Calculations on W_Si in 3C-silicon carbide with DD-RSH-CAM yield an emission FWHM at 300 K for electron capture in charge state +2 of 0.46 eV.
With DD-RSH-CAM, we obtain for Bi on Ga's site in ZnInGaO4 (R3m) a PL band width W(300 K) for hole capture by the +1 state of 0.71 eV.
With DD-RSH-CAM, we obtain for P on B's site in BN (F-43m) (remark: a charge may not be stable) a PL band width W(300 K) for hole capture by the +1 state of 0.94 eV.
Calculations on N_O in corundum-type gallium(III) oxide with HSE06 (remark: not checked against measurements) yield an emission FWHM at 300 K for electron capture in charge state 0 of 0.73 eV.
With DD-RSH-CAM, we obtain for N_O in argutite (germania) (remark: this method missed its lab check on levels) a PL band width W(300 K) for hole capture by the -1 state of 0.75 eV.
With HSE06, we obtain for Sn_Se in orthorhombic germanium monoselenide (remark: a charge may not be stable) a PL band width W(300 K) for hole capture by the -1 state of 0.24 eV.
With DD-RSH-CAM, we obtain for H_O in rutile titania (P42/mnm) (remark: this method missed its lab check on levels) a PL band width W(300 K) for hole capture by the 0 state of 0.77 eV.